## 4H-SiC (P63mc), Sc on C's site, 4H polytype, hexagonal (h) C site, charge +1, Sc relaxed off the site, like an interstitial beside a vacancy
r²SCAN results
d(Sc–C) for the 2 closest C neighboring Sc or its starting site: 2.19 Å
k_stretch(Sc–C) for the 2 nearest C neighbouring Sc or its starting site: 7.9 eV/Å²
d(Sc–Si) for the nearest Si atom among the neighbours of Sc and of its original site: 2.24 Å
longitudinal spring constant between scandium and its nearest silicon atom among the neighbors of its relaxed and initial positions: 16.8 eV/Å²
distance r(Sc–Si) for the 2nd to 3rd nearest of the Si atoms adjacent to Sc or to its site before relaxation: 2.36 Å
longitudinal force constant between Sc and each of the 2nd to 3rd nearest Si atoms neighboring it or its starting site: 12.8 eV/Å²